Computed values

r2SCAN predicts that Ca-substituted polar orthorhombic Hf0.5Zr0.5O2 with Ca on 6.25% of cation sites and 3.12% of the O sites vacant to compensate it ((001) film, +2% biaxial strain, Hf15Zr15Ca2O62 SQS cell, single domain, axis 1 = long axis, axis 3 ∥ P (fluorite reference)) (remark: not checked against measurements) has a clamped-film piezoelectric coefficient d33,f along the film normal of -4.91 pm/V.

r2SCAN+rVV10 gives La-substituted polar orthorhombic ZrO2 with La on 6.25% of cation sites and 1.56% of the O sites vacant to compensate it ((111) film, +2% biaxial strain, Zr30La2O63 SQS cell, single domain, axis 1 = long axis, axis 3 ∥ P (fluorite reference)) (remark: not checked against measurements) a clamped-film piezoelectric coefficient d33,f along the film normal of -1.47 pm/V.

r2SCAN+rVV10 gives wurtzite AlN with Mg on 8.33% of the cation sites and Ti on 8.33% of the cation sites ((0001) film at -3% biaxial strain, one quasi-random Al40Mg4Ti4N48 cell, single domain) (remark: this method missed its lab check) a clamped-film piezoelectric coefficient d33,f along the film normal of 2.96 pm/V.

r2SCAN+rVV10 predicts that AlN (wurtzite), Mg content 8.33% and Zr content 8.33% of cation sites ((0001) thin film under -2% biaxial strain, one quasirandom Al40Mg4Zr4N48 supercell, monodomain state) (remark: this method missed its lab check) has a clamped-film piezoelectric coefficient d33,f along the film normal of 4.14 pm/V.